Simulation summary

rev-vdW-DF2 predicts that Sc3B5N8 [Pmm2, orthorhombic] (same cell size and shape as Al3B5N8) has a N(E) within ~0.4 eV of EF of 0.114 states/eV per atom. PBE+D3(BJ) gives TaWMo2Se8 [P-6m2, hexagonal] (biaxially strained by -2.4% in the (0001) plane) a N(E) within ~0.4 eV of EF of 0.230 states/eV per atom, a strain energy of 16.95 meV atom⁻¹ and a direction-averaged in-plane stress σip (positive for tension) of -5.701 GPa. PBEsol predicts that TiHf2NbO8 [Cmm2] (remark: doubtful) has a N(E) within ~0.4 eV of EF of 0.325 states/eV per atom and a spin polarization P close to the Fermi level of 54.00 %. PBEsol gives CoAuIn2 [Cmmm] (+3% biaxial strain in the (100) plane) (remark: doubtful: the average over energy may be far from the value at the Fermi level itself, and can even change the other way) a N(E) within ~0.4 eV of EF of 0.694 states/eV per atom and a spin polarization P close to the Fermi level of -43.78 %. PBEsol predicts that AlCo6P4 [P-6m2, hexagonal] has a N(E) within ~0.4 eV of EF of 0.591 states/eV per atom. PBE gives Fe3Co4Pd5 [Pmmm, orthorhombic] (same cell size and shape as Fe3Co4Ni5) a N(E) within ~0.4 eV of EF of 0.798 states/eV per atom, a spin polarization P close to the Fermi level of -40.77 % and a maximum site-projected spin moment of 2.853 μB. RPBE+D3 predicts that Cu4BiAs3S4 [Pm] (-1.6% biaxial strain in the (001) plane) (remark: doubtful: the average over energy may be far from the value at the Fermi level itself, and can even change the other way) has a N(E) within ~0.4 eV of EF of 0.125 states/eV per atom. r2SCAN gives NbWTi2Se8 [P3m1, trigonal] (under 6 GPa pressure) a N(E) within ~0.4 eV of EF of 0.374 states/eV per atom. vdW-DF-cx gives thorium dodecaboride [Fm-3m, cubic] a N(E) within ~0.4 eV of EF of 0.130 states/eV per atom. LDA gives TiNbN2 [P2/m] a N(E) within ~0.4 eV of EF of 0.417 states/eV per atom. PBEsol gives Sn3Ge5 [Pm, monoclinic] (under 1 GPa pressure) a N(E) within ~0.4 eV of EF of 0.084 states/eV per atom. PBEsol gives In2AlN2As [Pm, monoclinic] a N(E) within ~0.4 eV of EF of 0.117 states/eV per atom.